DFT results

amorphous Al2O3 with 7.2 OH per nm², tetrakis(dimethylamido)hafnium adsorbed on a full inhibitor layer of bis(dimethylamino)dimethylsilane (bound by SiMe2(NMe2)2 + H* → SiC4H12N* + C2H7N; 1.8 per nm²), less one molecule per cell,, 1.11 nm² cell, gas at 10 Pa | transition-state theory on optB88-vdW//r2SCAN+rVV10 (remark: not checked against measurements; crowded by its periodic images; one patch of a glass that a learned potential made; the slab has a lower form; with estimated vibrations) | log10 of the fractional coverage of physisorbed or chemisorbed intact molecules in equilibrium with the gas at 250 °C, not counting reactions: -2.9
I-transfer step from adsorbed CH3CH2I to the Co(0001) surface, CH3CH2I* → C2H5* + I* | harmonic transition-state theory on RPBE//rev-vdW-DF2 (remark: the barrier may be too low, as DFT didn't follow the whole path) | 200 °C forward rate constant, log10(k/s⁻¹): 11.1 | 300 °C forward rate constant, log10(k/s⁻¹): 11.5 | 400 °C forward rate constant, log10(k/s⁻¹): 11.8 | log10 of the backward rate constant in site⁻¹ s⁻¹ at 300 °C and unit coverages: 4.0 | log10 of the reaction probability per incident gas molecule at 300 °C: -3.8